Formula & Space group & Case & Functional & Remark & Result \\
\hline
zinc-blende ZnS & F-43m & S on Zn's site, net spin 0 μB at charge +2 and 1 μB at charge +1 & DD-r2SCAN & the spin is unsure & mass-weighted displacement ΔQ between the charge states (+2/+1) 5.76 amu^½ Å; largest displacement of an atom between the charge states (+2/+1) 0.43 Å \\
hexagonal La2O3 & P-3m1 & interstitial Co & G0W0 from r2SCAN + r2SCAN relaxation energies & a lower state may be missing; less sure for a partly filled d or f shell; r2SCAN misplaces the host's 4f levels; a charge may not be stable; the host's gap may be too narrow; not converged with the cell's size; not checked against measurements & transition level above valence band (-2/-3) 5.17 eV \\
CH$_{3}$CH$_{2}$I adsorbed on Ir(111) already carrying 7.8 CO adsorbates per square nanometre & - & A = 1.03 nm² & rev-vdW-DF2 & this method missed its lab check on clean surfaces; the layer rearranges into a higher form than its reference, and a lower one may exist & adsorption energy (negative if bound) -0.81 eV; change in adsorption energy from the clean surface (positive if weaker) 0.36 eV \\
MgCp2 adsorbed on aminated monoclinic HfO2(001), with 3.8 bridging NH2 and 3.8 bridging OH per nm² & - & molecularly adsorbed at 0.95 per nm² & r2SCAN+rVV10 & not checked against measurements; partly dissociated, with a bond stretched by over 18%; the surface is metastable, as it has a lower form & adsorption energy (negative if bound) -1.04 eV \\
acetic acid adsorbed on hydroxylated monoclinic ZrO2(001), with 7.5 bridging OH per nm² & - & coverage 0.93 per nm², reacted: split into C2H3O2 (on Zr) and H (on O), 1 O-H bond opened & RPBE-D3//r2SCAN+rVV10 & not checked against measurements; other products may be lower & reactive adsorption energy from the gas (negative if exothermic) -1.12 eV \\
wurtzite aluminum nitride & - & Li-for-Al substitution next to a Ca-for-Al substitution, lowest-energy configuration for each charge state & DD-r2SCAN & not checked against measurements & relaxation volume (charge -2, Fermi level at the valence band top) 15.2 Å³; relaxation volume (charge -2, Fermi level at the conduction band bottom) 1.2 Å³; slope of the formation energy with tensile biaxial strain in the (001) plane (charge -2, Fermi level at the valence band top) -639 meV/%; slope of the formation energy with tensile strain under uniaxial stress along [100] (charge -2, Fermi level at the valence band top, minimum over orientations) -229 meV/%; slope of the formation energy with tensile strain under uniaxial stress along [100] (charge -2, Fermi level at the valence band top, maximum over orientations) -224 meV/% \\
an O vacancy with added N near the interface of HfO2/SiO2 on Si(001) & - & 0.1 Å into the amorphous SiO2 from interface 1, the upper (001) face of Si against SiO2 & HSE06 & one site in one model; this method missed its lab check & isotropic Si-29 hyperfine coupling of the atom with the most spin (charge state 0) -427.2 MHz \\
amorphous Ga-Zn oxide (Ga:Zn = 2:1) & - & Zn atom (with a share of the trapped electrons; neighbours O at 1.99, 2.03 and 2.10 Å; nearest metal Ga at 2.46 Å; 1.85 Å from the defect) at an O vacancy with one H 2.2 Å away (charge -1; as H on metal; the missing O was bonded to 2 Ga and 1 Zn; the metals nearest to the vacant site are Ga at 1.2 Å, Zn at 1.9 Å, Ga at 2.4 Å, Ga at 2.7 Å and Zn at 3.1 Å) & LAK ΔSCF on r2SCAN geometries & not checked against measurements; a learned potential made the glass; metals trap two of the electrons; without the cell's charged background, about 0.2 eV higher per unit of positive charge & core-level Zn 2p binding-energy shift (relative to its element's mean in the defect-free film) 0.01 eV \\
amorphous indium gallium oxide with an atomic In:Ga ratio of 2:1 & - & O atom (bonded to 3 In and 1 Ga; 3.21 Å from the defect) at an O vacancy (charge 0; the missing O was bonded to 3 In; nearest metals In at 1.6 Å, In at 1.9 Å, In at 2.3 Å, In at 3.3 Å and In at 3.5 Å) & HSE06 on r2SCAN geometries & such values missed their lab check; a learned potential made the glass & quadrupole coupling C_Q of ¹⁷O 2.19 MHz \\
SiH4 adsorbed on Si-terminated PtSi(011) (axes b < a < c) precovered with 3.8 CH2CHCH2 per nm² & - & A = 1.58 nm² & rev-vdW-DF2 & - & Si-H bond length within the adsorbate 1.49 Å \\
loss of one H atom from adsorbed CH$_{3}$CHOH to the Pt(111) surface, leaving CH$_{3}$CHO* and H* & - & - & rev-vdW-DF2 & this method missed its lab check & activation barrier from the adsorbed reactant 0.66 eV \\
Cl/Cu(111) at a coverage of 18.2 atoms/nm² & - & recoil ejection of Cl from the surface, outermost Cl atom with 2 Cl-Cu bonds to the surface, recoil along the outward surface normal, 0.66 nm² cell, 0 K & PBEsol on r2SCAN geometries & the same calculation in r2SCAN missed its lab check on differences between elements' cohesive energies & frozen-atom removal energy (to take neutral Cl far away with every atom frozen) 4.08 eV \\
threefold-coordinated Ga atom with one dangling bond and three N neighbours, near the interface between SiO$_{2}$ and the polar faces of Al$_{0.25}$Ga$_{0.75}$N & - & 0.6 Å into the Al0.25Ga0.75N from interface 1, the metal face, (0001), of Al0.25Ga0.75N against SiO2, total charge 0, reaction: among the atoms of Ga-H + H′2, a step that breaks Ga-H and H-H and forms Ga-O and H-H & RPBE & one path at one site in one model; the H2 is bound to the site; the products have a lower arrangement; not checked against measurements & energy of the final state relative to the neutral passivated site alone and H2 in the gas 0.54 eV \\
amorphous phase of In-Ga-Zn-O with 3:1:1 cation stoichiometry & - & O atom (bonded to 3 In and 1 Zn; 3.05 Å from the defect) at an O vacancy with one H 2.2 Å away (charge -1; as H on metal; the missing O was bonded to 2 In and 1 Zn; the metals nearest to the vacant site are In at 1.6 Å, Zn at 1.7 Å, In at 2.4 Å, Ga at 3.3 Å and In at 3.5 Å) & r2SCAN & not checked against measurements; a learned potential made the glass; it may ionize in a larger cell; metals trap two of the electrons, and in HSE06 such forms are almost never as stable as charge +1; without the cell's charged background, about 0.2 eV higher per unit of positive charge; with the core hole its sign may differ & initial-state O 1s binding-energy shift (relative to its element's mean in the defect-free film) 0.09 eV; initial-state O 1s binding-energy shift (relative to the same atom without the defect) 0.29 eV \\
clean p(2×2)-reconstructed Ge(100) surface with asymmetric (buckled) dimers after uptake of 12.5 I atoms/nm² & - & cell area 1.28 nm² & HSE06//r2SCAN+rVV10 & a lower structure may exist; a rebuilt layer, which a real surface needn't reach; r2SCAN+rVV10 missed its lab check on level shifts & highest occupied level of the slab's upper half (relative to vacuum) -6.01 eV; lowest unoccupied level of the slab's upper half (relative to vacuum) -5.10 eV \\
CH$_{3}$CH(CH$_{3}$)OH* dissociation into CH$_{3}$C(CH$_{3}$)OH* + H* on the Rh(111) surface at an acac coverage of 1.9 nm⁻² & - & 1.57 nm² cell, acac: acetylacetonate & harmonic transition-state theory on RPBE//rev-vdW-DF2 & the barrier may be too high, as the path starts above the reactants' lowest state; may be too fast, as any rise to the separated fragments isn't counted; the reactant is unbound in this method, so this means little & log10 of the forward rate constant in s⁻¹ (200 °C) -0.3; log10 of the forward rate constant in s⁻¹ (300 °C) 2.0; log10 of the forward rate constant in s⁻¹ (400 °C) 3.6 \\
ordered In$_{0.5}$Al$_{0.5}$P & P$\bar{4}$m2 & Li interstitial, best-case growth conditions for incorporation, μ_Li = -0.98 eV with the elemental standard state as zero & r2SCAN with HSE06 band edges + a hydrogenic model with r2SCAN's band mass & a lower state may be missing; not checked against measurements & formation energy with Fermi level at valence band top (charge 0) 1.52 eV \\
an O vacancy in amorphous In-Si-Zn oxide (In:Si:Zn = 3:1:2) & - & mean over sites, Fermi level at the conduction band minimum, against ½O2 & r2SCAN & a learned potential made the glass; not checked against measurements; some of its traps are shallow in r2SCAN, and may ionise in a larger cell & formation energy (charge 0) 3.67 eV \\
dissociation of adsorbed Al(N(CH$_{3}$)$_{2}$)2(Cp) into Al(N(CH$_{3}$)$_{2}$)(Cp) and N(CH$_{3}$)$_{2}$, both adsorbed, on Al-terminated NiAl(100) & - & - & harmonic transition-state theory on rev-vdW-DF2 & this method missed its lab check on barriers & log10 of the reaction probability per collision from the gas (300 °C) 0.0 \\
monoclinic gallium oxide & - & W-for-Ga substitution, on the octahedral Ga site, q = +2, 1 unpaired e⁻ & PBEsol & - & distance from W to O (the 5th to 6th nearest O) 2.07 Å; stretching force constant between W and O (the 5th to 6th nearest O) 5.6 eV/Å² \\
gaseous Mg(hfac) & - & name: (hexafluoroacetylacetonato)magnesium & ωB97M-V//ωB97X-D3(BJ) & not checked against measurements; a ground state's spin is unsure & adiabatic electron affinity 1.76 eV \\
the second intermediate in the aqueous cleavage of the Ti-O bond of Ti(OH)3-OSi(OH)3 (a cluster model of a silicate of Ti) by HCl & - & 3 further explicit waters, etchant at 1 mol/L, its parts already together, a path on which the metal first binds the new group; at this point: with the bond whole and a new group other than water on the metal & B3LYP-D4/C-PCM & - & Ti-O distance (bond to the leaving group) 2.541 Å; angle between the new bond and the bond to the leaving group 85 degrees \\
amorphous SiO$_{2}$ surface with an F coverage of 4.1 nm⁻² & - & ligand transfer F* + AlCl2(CH3) → Cl* + AlFCl(CH3), which hands Cl to a top Si atom (originally bonded to 3 O and 1 F), cell area 1.45 nm² & RPBE//r2SCAN+rVV10 & r2SCAN+rVV10 missed its lab check on barriers; a higher saddle may lie on the way; one patch of a glass that a learned potential made; the surface is metastable, as it has a lower form & activation barrier (from the adsorbed state) 0.86 eV; transition-state energy (relative to the separated reactants) 0.94 eV; reverse barrier (from the adsorbed products) 0.09 eV; overall barrier (largest rise from any state to a later one, desorption included) 0.94 eV \\
hydrogen-terminated Si-face 4H-SiC(0001) surface (one H on each surface Si) & - & band of the antisymmetric C-H stretch of CH3 bonded to N (the highest in wavenumber of 3 such; 3 modes per cell) at the reacting site after the step Si-H* + Hf(NMe2)4 → Si-Hf(NMe2)3* + HNMe2, simulation cell of 1.0 nm² & PBEsol & the product may have lower forms & harmonic wavenumber (intensity-weighted mean) 3033 cm-1 \\